Formula  Space group  Case  Functional  Remark  Result
intermetallic Mn3Pt  No. 221  -  HSEsol  doubtful: the result may owe much to the strain of another method's geometry  net moment 2.94 μB per atom
intermetallic Zr2InAl  No. 47  (110) face, t_film = 7.5 Å  DFT-PBEsol  -  surface energy 1.53 J/m²
intermetallic VCo2Ga3  No. 123  silicon replacing gallium (Si_Ga) (13-fold site), site fraction 1/12  DFT-r2SCAN  -  lattice constant a 2.811 Å; lattice constant c 9.321 Å; mean distance from the doped site to its 13 nearest neighbours 2.622 Å; change in volume per atom -0.008 %
zinc-blende GaSb  F-43m  Si substituting for Sb, 1 in 16  DFT-PBEsol  -  calculated gap between filled and empty levels 0.000 eV
intermetallic MgCu8In3  No. 8  zinc replacing indium (ZnIn) (next to 12 Cu, 1 In and 3 Mg), site fraction 1/9  optB88-vdW  -  density of states within about 0.4 eV of the Fermi level 0.359 states/eV per atom
Cu2GaAsSe4  No. 121  (100) face, t_film = 14.2 Å  r2SCAN+D3(BJ)+SOC  doubtful: it includes the strain energy of another functional's geometry  surface energy 0.66 J/m²
intermetallic Y2NiAl8  No. 123  neutral aluminum-site vacancy (VAl) (site 2 of 3), relative to the pure elements, supercell of 33 atoms  PET-OMat-S (machine-learned potential)  -  defect formation energy 1.51 eV
Sr4SbBr5  C2/m  neutral Sr vacancy (next to 4 Br and 2 Sb), 30-atom cell, from the pure elements  DFT-r2SCAN  -  defect formation energy 4.17 eV
Zr2Si (dizirconium silicide)  No. 140  titanium replacing silicon (TiSi), site fraction 1/8  DFT-r2SCAN  -  substitution energy 3.44 eV
PrZnSbO  No. 129  -  DFT-r2SCAN  doubtful: the cell isn't fully relaxed  largest spin moment on one atom 1.913 μB
strontium nickel germanide Sr2NiGe2  No. 12  (010) face, t_film = 6.4 Å  DFT-HSE06  doubtful: it includes the strain energy of another functional's geometry  surface energy 0.87 J/m²
KHBr2  No. 194  -  DFT-r2SCAN  -  hole mass (harmonic mean over directions) 1.524 m_e
KTlI2  C2/m  -  DFT-r2SCAN  -  mean electron mass 0.43 electron masses
intermetallic Zr2RuGa8  No. 123  neutral zirconium-site vacancy (VZr), simulation box of 44 atoms  DFT-HSE06  -  density of states within about 0.4 eV of the Fermi level 0.298 states/eV per atom
intermetallic V5W4Cr  No. 123  (110) face, t_film = 4.3 Å  DFT-r2SCAN  -  calculated band gap 0.00 eV
palladium silver silicide Pd5AgSi  No. 123  nickel replacing palladium (NiPd) (12-fold site), site fraction 1/20  DFT-r2SCAN  -  density of states within about 0.4 eV of the Fermi level 0.603 states/eV per atom
Ga2Al2Sb3P  No. 6  -  DFT-PBEsol  -  energy of mixing from GaAlSb2 and GaAlP2 in the R3m structure 41.24 meV/atom
intermetallic LaNi2Al5  No. 71  (010) face, t_film = 10.5 Å  DFT-r2SCAN  -  surface energy 1.66 J/m²
In4NAs3  P-4m2  Si substituting for N, 1 in 4  SOGGA  -  calculated gap between filled and empty levels 0.000 eV
intermetallic YSc2Hf3Ir6  No. 71  -  DFT-PBEsol  -  longitudinal speed of sound in a polycrystal 4.258 km/s; transverse speed of sound in a polycrystal 2.014 km/s; elastic Debye temperature 261.8 K
Th2Pd2In  P4/mbm  neutral Th-on-Pd antisite, 30-atom cell, from the pure elements  DFT-r2SCAN  -  defect formation energy 3.98 eV
Zr5Pb3  P63/mcm  neutral H interstitial, 32-atom cell  DFT-r2SCAN  -  density of states within about 0.4 eV of the Fermi level 0.690 states/eV per atom
211 MAX phase vanadium aluminum carbide  -  germanium replacing aluminum (Ge_Al), site fraction 1/8  DFT-r2SCAN  -  density of states within about 0.4 eV of the Fermi level 0.537 states/eV per atom
beryllium cadmium selenide BeCdSe2  No. 122  (110) face, t_film = 4.0 Å  DFT-r2SCAN  -  calculated band gap 3.12 eV